Computed values

- the reaction Ir(hfac)(CO)2* → Ir(CO)2* + hfac* on Ir(111) precovered with 11.2 Al per nm², 1.61 nm² cell, hfac: hexafluoroacetylacetonate: RPBE//rev-vdW-DF2 (remark: the surface itself rearranges; the search may have missed a lower arrangement of the layer; the saddle is mainly another motion than the bond's breaking; it binds differently on the clean surface; the clean surface's value is doubtful; further bonds break past the saddle) energy of the transition state less that on the clean surface, both relative to the gas -4.17 eV
- H/GaN(000-1), with the reaction site excluded from the H coverage, reaction SiH3* + H* → SiH4(g) (recombinative desorption) at two neighbouring top atoms (N-SiH3 and N-H), H on three top atoms in four, 1.05 nm² cell: RPBE//r²SCAN+rVV10 (remark: not checked against measurements) reaction energy (to the separated products) 4.46 eV
- ZrSiO₄ (I4₁/amd, No. 141), La dopant on a Zr site, charge 0, spin 1/2, about C1 symmetry, nucleus: O with 1 Si at 1.59 Å, 1 Zr at 2.13 Å and 1 La at 2.46 Å, 2.43 Å from the atom with the most spin: r²SCAN on HSE06 geometries (remark: the defect's images may have set the spin's place; in a test radical the isotropic part was over 25% off the all-electron value) isotropic ¹⁷O hyperfine coupling a -10.3 MHz, axial ¹⁷O hyperfine coupling b (A∥ = a + 2b) -18.0 MHz
- hydroxylated monoclinic HfO₂(-111) with 2.3 terminal OH, 2.3 bridging OH and 2.3 H₂O per nm², reaction O-H* + AlMe3 → O-AlMe2* + CH4 (first ligand exchange), 1.31 nm² cell: transition-state theory on rev-vdW-DF2//r²SCAN+rVV10 (remark: r2SCAN+rVV10 missed its lab check on barriers; other bonds change too) log10 of the rate constant of crossing the barrier in s⁻¹ (from the adsorbed state, 100 °C) 8.8, log10 of the rate constant of crossing the barrier in s⁻¹ (from the adsorbed state, 200 °C) 9.8, log10 of the rate constant of crossing the barrier in s⁻¹ (from the adsorbed state, 300 °C) 10.4, log10 of the rate constant of crossing the barrier in s⁻¹ (from the adsorbed state, 400 °C) 10.9
- aqueous conversion of [Au(C2HO4)(H2O)3]²⁺ (square planar, singlet, ligand bound by 1 carboxyl O, protonated at carboxyl O) to [Au(C2HO4)(H2O)2]²⁺ (square planar, singlet, ligand bound by 2 carboxyl O, protonated at carboxyl O), balanced by liquid water; ligand, in any protonation state: oxalate: r²SCAN-D4/SMD//B3LYP-D4 with no outer waters (remark: not checked against measurements) standard Gibbs energy change at 25 °C -3.4 kJ/mol
- clean (110) surface of molybdenum, band of the antisymmetric deformation of CH3 bonded to N (the higher in wavenumber of 2 such; 2 modes per cell) at the reacting site before the step NMe2* → NMe* + CH3* (earlier: NMe2 is adsorbed alone), 1.1 nm² cell: PBEsol (remark: not checked against measurements) infrared intensity (per cell, field normal to the surface) 9.3 km/mol
- molybdenum 3-mer on clean hexagonal La₂O₃(0001), unreacted with the surface: rev-vdW-DF2 (remark: the same calculation in r2SCAN+rVV10 missed its lab check) energy of the heaped or upright form less the flat-lying form 1.55 eV
- the reaction NiI* → Ni* + I* on Al-terminated NiAl(100): RPBE//rev-vdW-DF2 (remark: this method puts whole depositions too far uphill) reaction energy (each species adsorbed separately) 0.09 eV
- the aqueous cleavage of the Si-N bond of Si(NH2)2(OH)-NH2 (a cluster model of silicon nitride) by HF with HCl, 3 further explicit waters, etchant at 1 mol/L, its parts already together, associative path: ωB97M-V/SMD//B3LYP-D4 (remark: this method missed its lab check; ωB97M-V's Si-N barriers are far below those from measured etch rates) Gibbs energy barrier at 25 °C (largest rise from the reactants or any minimum reached first) 36.2 kJ/mol, log10 of the Eyring rate per bond in s⁻¹ (25 °C, 1 mol/L of preassociated etchant) 6.4
- bixbyite Sc₂O₃, interstitial Au (Auᵢ) diffusion, path: the lowest for long-range travel, charge +1: r2SCAN (remark: a rival form or path lies close; not checked against measurements) lowest principal value of the saddle's elastic dipole less the ground state's orientation average (positive if it expands the crystal) -2.6 eV, middle principal value of the saddle's elastic dipole less the ground state's orientation average (positive if it expands the crystal) 8.6 eV, highest principal value of the saddle's elastic dipole less the ground state's orientation average (positive if it expands the crystal) 17.6 eV
- a rearranged form of fluorinated wurtzite ZnO(10-10), with F, after adsorbing 4.5 HF per nm², 1.34 nm² cell: r²SCAN+rVV10 (remark: a rebuilt layer, which a real surface needn't reach) mean length of the intact back bonds to Zn before the modification (lifted surface O bonded to 1 H of the added atoms) 1.966 Å, mean length of the intact back bonds to Zn after the modification (lifted surface O bonded to 1 H of the added atoms) 1.936 Å
- six-coordinate site of α-AlF₃(01-12), reaction Al(TMEDA)* + 3 F* → Al vacancy + AlF3(TMEDA)(g) (TMEDA = tetramethylethylenediamine) at a top Al atom (originally bonded to 6 F), 1.92 nm² cell: rev-vdW-DF2//r²SCAN+rVV10 (remark: not checked against measurements) desorption energy of the etch product 5.32 eV
- gas-phase protonolysis of the Rh–Cp bond in CpRh(C2H4)2 by HBr, giving Rh(C₂H₄)₂Br + CpH: ωB97M-V//ωB97X-D3(BJ) (remark: this method missed its lab check on activation energies) activation enthalpy at 298 K (from separated reactants, singlet path) 81.1 kJ/mol
- amorphous InZnO_x (In/Zn = 1/3), Zn atom (neighbours O at 1.87, 1.89 and 1.90 Å; nearest metal Zn at 2.72 Å; 3.52 Å from the defect) at interstitial H (charge +1; as a hydroxyl; nearest metals Zn at 2.3 Å, Zn at 2.5 Å, In at 2.6 Å, In at 2.9 Å and Zn at 2.9 Å): r2SCAN (remark: not checked against measurements; a learned potential made the glass; includes a lasting rearrangement of the glass; without the cell's charged background, about 0.2 eV higher per unit of positive charge; with the core hole its sign may differ) initial-state Zn 1s binding-energy shift (relative to its element's mean in the defect-free film) 0.88 eV, initial-state Zn 1s binding-energy shift (relative to the same atom without the defect) 0.77 eV
- addition reaction Ta((CH₃)₃CN)(N(CH₃)₂)3(g) + SiH₄(g) → Ta((CH₃)₃CNH)(N(CH₃)₂)3(SiH₃)(g): transition-state theory with Eckart tunneling on ωB97M-V//ωB97X-D3(BJ) (remark: not checked against measurements; may be far slower at low pressure) log10 of the rate constant in cm³ molecule⁻¹ s⁻¹ (100 °C, high-pressure limit) -30.1, log10 of the rate constant in cm³ molecule⁻¹ s⁻¹ (200 °C, high-pressure limit) -26.6, log10 of the rate constant in cm³ molecule⁻¹ s⁻¹ (300 °C, high-pressure limit) -24.3, log10 of the rate constant in cm³ molecule⁻¹ s⁻¹ (400 °C, high-pressure limit) -22.6
- Σ5 (310)[001] symmetric tilt coincidence-site-lattice boundary in CsCl-type IrAl with Mo occupying the Al site, substituting for Al 1.3 Å from the boundary plane, one solute atom per 0.85 nm²: r2SCAN (remark: not checked against measurements) segregation energy from a substitutional site in bulk IrAl (negative if bound) -0.84 eV
- bromine-passivated Ge(100)-2×1 surface with one bromine atom on each dimer atom, etch step (*Ge)GeBr3 + HBr(g) → *GeH + GeBr4(g) (HBr breaking the last Ge-Ge back bond; once the site has reacted with 2 HBr), 1.28 nm² cell: r²SCAN+rVV10 (remark: includes the strain of a crowded layer; its k-points omit Γ, so the gap may be too wide; may include the relief of strain in an etched pit) computed gap of the thin slab with its surface states (after the step, with any gaseous product gone) 1.40 eV
- Ta₄N₅ (I4/m, No. 87), Li dopant on a Ta site, rich limits set by the pure elements or spontaneous vacancies, ignoring other compounds: optB86b-vdW on r²SCAN geometries (remark: not checked against measurements) solution energy (Ta-rich, Li from bulk Li) 0.45 eV, solution energy (N-rich, Li from bulk Li) -2.10 eV
- 4H-SiC (P6₃mc, No. 186), interstitial Pt, 4H polytype, charge -1, spin 1/2, about C1 symmetry, nucleus: Si with 4 C at 1.79 to 1.90 Å, 2.75 Å from the atom with the most spin: HSE06 (remark: the isotropic part lacks core polarization) isotropic ²⁹Si hyperfine coupling a -40.1 MHz, axial ²⁹Si hyperfine coupling b (A∥ = a + 2b) -0.69 MHz
- clean (111) surface of aluminum, surface Al atom (bonded to 9 Al, and to Pt of the adsorbate; level with the adsorbate-free surface's top heavy atom) beside reacted Pt(MeCp)Me3 (split into C3H9Pt (on Al) and C6H7 (on Al)), coverage 0.91 per nm²: RPBE ΔSCF on r²SCAN+rVV10 geometries (remark: its lab check passed, but had no case like this; other products may be lower) core-level Al 2p3/2 binding energy (from the Fermi level, calibrated to one measured line) 72.73 eV, core-level Al 2p3/2 binding-energy shift (relative to the substrate's own line) 0.09 eV
- bond scission in SiCl₄* yielding SiCl₃* + Cl* on Si-terminated CoSi₂(111) after adsorption of an additional 16.1 Si atoms nm⁻², 1.12 nm² cell: rev-vdW-DF2 Si-Cl distance in the transition state (breaking bond) 2.23 Å, magnitude of the transition state's imaginary frequency (rigid slab) 48 cm-1, net Bader charge on the adsorbate in the transition state -0.48 e, zero-point correction to the forward barrier -0.03 eV
- amorphous In-Zn oxide (In:Zn = 1:1), Zn atom (bonded to 4 O; 3.82 Å from the defect) at interstitial H (charge +1; as a hydroxyl; nearest metals In at 2.4 Å, Zn at 2.4 Å, In at 2.7 Å, Zn at 2.7 Å and In at 2.7 Å): LAK on r²SCAN geometries (remark: such values missed their lab check; a learned potential made the glass) quadrupole coupling C_Q of ⁶⁷Zn 15.5 MHz
- Si_2Ge≡Ge• dangling bond with added F, near the SiO₂/relaxed Si₀.₅Ge₀.₅(001) interface, 0.9 Å into the Si0.5Ge0.5 from interface 1: r2SCAN (remark: one site in one model; the site was built around H, so may be tight; a lower structure may be missing; the passivant doesn't stay bonded at the defect; the defect moves or rebonds away from this site; not checked against measurements) binding energy (positive if bound) relative to a free F atom (charge -1 before and after) 3.90 eV
- reaction Zr(CH₃)Cl₃* + H* → ZrCl₃* + CH₄* on Al-terminated D023-ZrAl₃(110): rev-vdW-DF2 (remark: this method missed its lab check) activation barrier from the separately adsorbed reactants 0.96 eV
- amorphous In-Ga oxide (In:Ga = 2:1), In atom (bonded to 5 O; 3.94 Å from the defect) at an O vacancy holding one H (charge +1; as H on metal; the missing O was bonded to 2 In and 1 Ga; nearest metals In at 1.9 Å, Ga at 2.0 Å, In at 2.5 Å, In at 3.4 Å and In at 3.4 Å): HSE06 on r²SCAN geometries (remark: such values missed their lab check, which had only other elements; a learned potential made the glass) quadrupole coupling C_Q of ¹¹⁵In 127 MHz
- amorphous oxide with a metal composition of In:Ga:Zn = 1:2:1, O atom (bonded to 2 Ga and 1 Zn; 3.37 Å from the defect) at interstitial H (charge -1; as H on metal; nearest metals Ga at 1.5 Å, Zn at 2.3 Å, Ga at 3.1 Å, Ga at 3.2 Å and Ga at 3.2 Å): r2SCAN (remark: such values missed their lab check; a learned potential made the glass; usually not the lowest form at this charge) quadrupole coupling C_Q of ¹⁷O -3.48 MHz, field-gradient asymmetry η 0.89
- reaction Si₃H₈* → SiH₃SiHSiH₃* + H* on Ru/Si-terminated CsCl-type RuSi(110) with 2.1 trimethylenemethane (tmm) per nm² preadsorbed, 0.97 nm² cell, tmm: trimethylenemethane: RPBE//rev-vdW-DF2 (remark: the barrier may be far too high, as the path may not begin at the reactant's lowest pose) energy of the transition state relative to the gas-phase reactant -0.62 eV
- SiHMe3 adsorbed on fluorinated bixbyite Y2O3(111), with 3.1 bridging F per nm², coverage 0.52 per nm², intact: r²SCAN+rVV10 shortest bond from adsorbate H to surface Y 2.70 Å, largest change in Si-H bond length on adsorption 0.017 Å
- (111) face of bare nickel, ordered monolayer of the amine C4H11N (R-NH2 → RNH2*, R = butyl), 5.5 molecules per nm², 2 per cell: r²SCAN+rVV10 on rev-vdW-DF2 geometries (remark: not checked against measurements; uncertain by about 0.2 μB) change in the ferromagnetic slab's spin moment on coating -0.4 μB per molecule
- amorphous oxide with a metal composition of In:Ga:Zn = 2:1:3, O atom (neighbours Zn at 1.93 Å (which has 3 O), Zn at 1.99 Å (4 O), Zn at 2.03 Å (4 O), Zn at 2.04 Å (4 O)), defect-free, quenched sample 7, 1 eV broadening, energy scale calibrated to ZnO's measured peak: r²SCAN with a full core hole (remark: such values missed their lab check; a learned potential made the glass) onset of the O K-edge absorption (where the cross-section reaches 0.25 Mb) 532.20 eV, centroid of the O K-edge absorption (over 528 to 548 eV) 538.23 eV, peak energy of the O K-edge absorption (1st of 3 peaks) 535.0 eV, peak energy of the O K-edge absorption (2nd of 3 peaks) 537.4 eV, peak energy of the O K-edge absorption (3rd of 3 peaks) 541.7 eV
- beta-Si₃N₄, Hf dopant on a Si site complexed with antisite Si on the N sublattice, charge -2, spin 1/2, on the N site with 3 Si at a mean 1.74 Å, about C1 symmetry, nucleus: Hf with 4 N at 2.07 to 2.93 Å, part of the defect, 2.78 Å from the atom with the most spin: HSE06 (remark: the isotropic part lacks core polarization) isotropic ¹⁷⁷Hf hyperfine coupling a 66.0 MHz, axial ¹⁷⁷Hf hyperfine coupling b (A∥ = a + 2b) 8.50 MHz
- dissociation of adsorbed CH₃OH into adsorbed CH₃O and H on Si/Ti-terminated C54 TiSi₂(131) (a < b < c setting): r²SCAN+rVV10//rev-vdW-DF2 (remark: not checked against measurements) reaction energy (each species adsorbed separately) -0.66 eV